Calculated properties

Crystal & Symmetry & Case & Method & Remark & Result \\
\hline
wurtzite AlN & P63mc & Li on Al's site next to Si on Al's site, in its lowest form at each charge & r²SCAN & not checked against measurements & Ω_rel for q = -1 with E_F at the valence-band maximum -0.6 Å^3; trace of the relaxation volume tensor for q = -1, E_F at the CBM -7.4 Å^3; biaxial strain coefficient of the formation energy ((001) plane, tensile strain positive) in charge state -1, Fermi energy at the valence-band maximum -113 meV/%; dE_f/dε for uniaxial stress ∥ [100] (ε > 0 in tension, q = -1, E_F = E_VBM, min. over orientations) -53 meV/%; maximum strain derivative of the defect formation energy over orientations, uniaxial tension along [100], charge state -1, Fermi level at the VBM -32 meV/% \\
monoclinic ZrO2 & P2_1/c & interstitial Sb atom (Sb_i), most stable configuration on the diffusion path & r²SCAN & a rival form or path lies close; not checked against measurements & Ω_rel for q = -1 with E_F at the valence-band maximum 26.1 Å^3; trace of the relaxation volume tensor for q = -1, E_F at the CBM 26.0 Å^3 \\